Simulation summary

With HSE06 ΔSCF on r2SCAN+rVV10 geometries, we obtain for a surface Zr atom (bonded to 4 O and 2 F; 1.1 Å below the surface's top heavy atom; one of 4 alike) of fluorinated monoclinic ZrO2(001) surface with 7.5 bridging F atoms per nm² (remark: its lab check passed, but had no case like this; less sure for a transition metal in a compound) a Zr 3d5/2 relative binding energy (substrate line set to zero) of 0.19 eV.

With PBEsol ΔSCF on r2SCAN+rVV10 geometries, we obtain for a Zr atom (bonded to 4 I, and to O of the surface) of intact adsorbed ZrI4 on α-cristobalite SiO2(101) with 4.9 single silanols per nm² (coverage 0.61 per nm²) (remark: not checked against measurements; less sure for a transition metal in a compound) a Zr 3d5/2 BE shift from Zr with 4 bonded I neighbors in ZrI4 vapor of -0.67 eV.